LiCo2IO6 (space group R3); DFT (PBEsol); bulk modulus B 149 GPa